r²SCAN run on MnFe3Co2Si2 [R3m] finished: total magnetic moment per atom = 1.14 Bohr magnetons per atom